DFT results

crystal, space group, case, theory, remark, result
Ti5NbC3N3, P3m1, -3% uniaxial strain along [1-100], PBEsol, -, electronic DOS in a window of about ±0.4 eV centered on the Fermi energy 0.324 states/eV per atom
Hg2Sb2Te5, P3m1, P3m1 order with 29% unlike pairs, PBEsol, -, electronic DOS in a window of about ±0.4 eV centered on the Fermi energy 0.426 states/eV per atom; configurational energy relative to the ordered P-3m1 structure containing 29% unlike pairs 27.50 meV atom⁻¹
orthorhombic VTi₂HfO₈, "Pmmm, No. 47", -, PBE, doubtful, electronic DOS in a window of about ±0.4 eV centered on the Fermi energy 0.246 states/eV per atom; spin polarization near E_F 91.60 %
monoclinic Zr₃VS₂Se₆, "Pm, No. 6", on the lattice of HfZr3S2Se6, PBE+D3(BJ), -, electronic DOS in a window of about ±0.4 eV centered on the Fermi energy 0.349 states/eV per atom; spin polarization near E_F 66.82 %; largest single-site spin moment (m_max) 1.308 μ_B